{"compound": "HfZrO4", "space_group": "Pc", "system": "Al on Zr's site next to Y on Hf's site, polar orthorhombic phase, Hf and Zr in alternate (001) planes, charge 0, atom: Y with 8 O at 2.18 to 3.01 Å, part of the defect", "method": "PBEsol ΔSCF on r²SCAN geometries", "remark": "such values missed their lab check, which had only other elements", "core-level Y 3d binding-energy shift (relative to Y on Hf's site at charge -1) [eV]": 0.33}
{"compound": "cubic Y₂O₃", "system": "point defect Cu_Y, charge -2, on the Y site with 6 O at 2.25 to 2.33 Å, atom: Y with 6 O at 2.15 to 2.36 Å, 3.5 Å from the defect", "method": "HSE06 ΔSCF on r²SCAN geometries", "remark": "such values missed their lab check, which had only other elements", "core-level Y 3d binding-energy shift (relative to the same site in the perfect crystal) [eV]": -0.90, "core-level Y 3d binding-energy shift (relative to the mean over Y's sites in the perfect crystal) [eV]": -0.82}
{"compound": "corundum (Al₂O₃)", "system": "(Y_Al + Y_Al) complex, charge 0, atom: Y with 7 O at 2.06 to 3.04 Å, part of the defect", "method": "HSE06 ΔSCF on r²SCAN geometries", "remark": "such values missed their lab check, which had only other elements", "core-level Y 3d binding-energy shift (relative to Y on Al's site at charge 0) [eV]": -0.03}
{"compound": "tetragonal SnO", "system": "(Y_Sn + In_Sn) complex, charge 0, atom: Y with 4 O at 2.21 to 2.22 Å, part of the defect", "method": "HSE06 ΔSCF on r²SCAN geometries", "remark": "such values missed their lab check, which had only other elements", "core-level Y 3d binding-energy shift (relative to Y on Sn's site at charge +1) [eV]": -0.32}
{"compound": "hafnon (HfSiO₄)", "system": "(Y_Hf + Ti_Hf) complex, charge -1, atom: Y with 8 O at 2.22 to 2.41 Å, part of the defect", "method": "r²SCAN ΔSCF", "remark": "such values missed their lab check, which had only other elements", "core-level Y 3d binding-energy shift (relative to Y on Hf's site at charge -1) [eV]": 0.04, "initial-state part of the Y 3d shift (relative to Y on Hf's site at charge -1) [eV]": 0.07, "final-state (screening) part of the Y 3d shift (relative to Y on Hf's site at charge -1) [eV]": -0.03}